First-principles data

manganese ferrite (MnFe2O4) [R3m, rhombohedral]; r²SCAN+U+rVV10; net magnetization 0.00 Bohr magnetons per atom; vs lab value: MnFe2O4 (Fd-3m): saturation moment per atom = 0.714 μB (extrapolated to 0 K)
Cu3SiTe [R-3m, rhombohedral]; r²SCAN+rVV10; net magnetization 0.00 Bohr magnetons per atom